| crystal | space group | case | theory | remark | result |
|---|---|---|---|---|---|
| tetragonal In2Ba3O5Se | P4/mmm | - | PBEsol | - | volume 19 Å^3/atom |
| trigonal Ta2BaF6 | P-31m | - | r²SCAN+D3(BJ)-ATM | - | volume 15 Å^3/atom |
| MoSbBi | I4/mmm | +1.5% biaxial strain in the (001) plane | r²SCAN+D3(BJ) | doubtful | average DOS within approximately ±0.2 eV of the Fermi level 0.518 states/eV per atom |
| Ga3SbTe2 | P-3m1 | - | PET-OMat-S (machine-learned potential) | without LO-TO splitting | highest-frequency Γ mode without LO–TO splitting 145 cm-1 |
| tetragonal GaAg2EuGe | I4mm | - | PBEsol | - | ρ 8.468 g/cm³; nearest-neighbor distance averaged over all atoms 2.666 angstrom; unit-cell edge length a 4.335 angstrom; cell length c 10.64 angstrom; mean bond length between the Eu site and its 16 nearest neighbours 3.365 angstrom |
| CdZnSn2O6 | R3 | - | r²SCAN | - | lowest optical-branch frequency at the BZ center (negative for an imaginary mode) 113.1 cm-1 |
| IrNi | Pm-3m | - | HSE12 | doubtful: a missing or small moment may come from starting with too little spin, or none | C44 245.7 GPa |
| rhombohedral ScSb3SeTe5 | R3m | - | optB88-vdW | doubtful: the gap is so narrow that the bands may be inverted | average electron effective mass 0.18 m0 |